Simulation summary

According to HSE06+D3(BJ), a substitutional phosphorus impurity at the sulfur site (PS) (site 1 of 3) in Mo3WS3Se5 (Pm) (1 in 6) has a computed largest gap near E_F of 0.753 eV and a computed ε(lowest unoccupied) − ε(highest occupied) of 0.000 eV.
According to LDA, the (11-20) face of AgNa4I5 (R-3m) (4.5 Å film) has a computed direct gap E_g,dir of 3.025 eV.
According to r²SCAN0, a substitutional selenium impurity at the sulfur site (SeS) (site 1 of 5) in NaPS3 (P2_1/m) (1 in 24) has a computed largest gap near E_F of 4.038 eV and a computed ε(lowest unoccupied) − ε(highest occupied) of 4.038 eV.
According to GGA-PBEsol, a substitutional tin impurity at the bismuth site (SnBi) (site 1 of 3) in Bi4Se3O4 (Amm2) (12.5% Sn) (remark: doubtful: the moment doesn't fit the electron count, so bands are partly filled on this k-mesh) has a net magnetic moment of the simulation cell (spin only) of 0.555 μB and a maximum local spin moment of 0.075 μB.
At the r²SCAN level, the (110) face of GaNiFe2 inverse Heusler alloy (8.0 Å film) shows a density of states N(E) averaged over approximately E_F ± 0.2 eV of 0.621 states/eV per atom, an electron spin polarization in an energy window around E_F of -46.89 % and a maximum local spin moment of 3.072 μB.
According to GGA-PBEsol, the (001) surface of MgHf2S4 (C2/m) (5.5 Å film) has a density of states N(E) averaged over approximately E_F ± 0.2 eV of 0.643 states/eV per atom.
At the LDA level, Al4SrBaO8 (P1) shows a computed E_gap of 4.1 eV.
According to r²SCAN, a substitutional indium impurity at the germanium site (InGe) in bismuth orthogermanate (I-43d) (1 in 6) has a net magnetic moment of the simulation cell (spin only) of 1 μB and a maximum local spin moment of 0.066 μB.
At the r²SCAN+SOC level, GaCu3Hf2 (Fmmm) shows a density of states N(E) averaged over approximately E_F ± 0.4 eV of 0.647 states/eV per atom.
According to HSE06, the (010) face of VAgCs2S4 (Fddd) (10.5 Å film) has an average nearest-neighbor distance of 2.496 angstrom, a slab thickness between the outermost nuclei of 9.365 angstrom and a smallest interatomic separation of 2.131 angstrom.
At the SCAN+rVV10 level, a neutral vacant rubidium site (VRb) in U2RbKO6 (Fm-3m) (40-atom cell) shows a net magnetic moment of the simulation cell (spin only) of 7 μB and a maximum local spin moment of 0.940 μB.
At the GGA-PBEsol level, a substitutional palladium impurity at the scandium site (PdSc) in wolframite-type scandium orthotantalate (1 in 4) shows a net magnetic moment of the simulation cell (spin only) of 1 μB and a maximum local spin moment of 0.555 μB.
At the optB88-vdW level, AuCsC2 (P4/mmm) (remark: doubtful: it includes the strain energy of another functional's geometry) shows an enthalpy of formation of 0.1 eV atom⁻¹.
According to GGA-PBEsol, GaAl3Rh8Fe2Ag2 (I4/mmm) has a bulk modulus K of 209 GPa.
At the r²SCAN level, the (110) face of IrGe2 (Fm-3m) (4.2 Å film) (remark: doubtful) shows a workfunction of 4.7 eV.
According to PBEsol+DMFT, a substitutional manganese impurity at the calcium site (MnCa) in scheelite-type calcium wolframate (25% Mn) has a maximum dynamically screened moment of a d shell in the paramagnetic state of 4.886 μB and a maximum short-time (τ = 0) d-shell moment of 4.898 μB.
According to r²SCAN+SOC, a neutral vacant aluminum site (VAl) (next to 7 Mo and 5 Nb) in Al2Pt2Mo7Nb5 (Pm) (32-atom cell) has a density of states N(E) averaged over approximately E_F ± 0.4 eV of 0.916 states/eV per atom.
At the HSEsol level, a substitutional antimony impurity at the tin site (SbSn) (6-fold site) in a sheet of ditin trioxide (1 in 12) (remark: doubtful) shows an ionization energy of 4.7 eV.
According to r²SCAN, Co4Hf3Ge2Si2 (Immm) has an a of 3.742 angstrom, a lattice constant b of 6.481 angstrom and a lattice constant c of 12.71 angstrom.
At the rVV10 level, a substitutional indium impurity at the gold site (InAu) in Au2YMg (Fm-3m) (1 in 16) shows a density of states N(E) averaged over approximately E_F ± 0.4 eV of 0.527 states/eV per atom.
According to CHGNet 0.3.0 (machine-learned potential), the (110) surface of LaSO (Cmce) (8.0 Å film) has an E_surf of 0.5 J m⁻².
According to HSE06, a neutral S interstitial in BeY3CrS7 (P63) (24-atom cell, from the pure elements) (remark: not the ground state; doubtful: it includes the strain energy of another functional's geometry) has a formation energy E_f of 1.5 eV.
At the GGA-PBEsol level, the (100) face of Ga2MoTi2 (P4/mbm) (13.5 Å film) shows a workfunction of 4.3 eV.
At the HSEsol level, the (110) face of OsLaRa2O6 (Fm-3m) (9.1 Å film) (remark: not the ground state) shows a maximum local spin moment of 1.655 μB.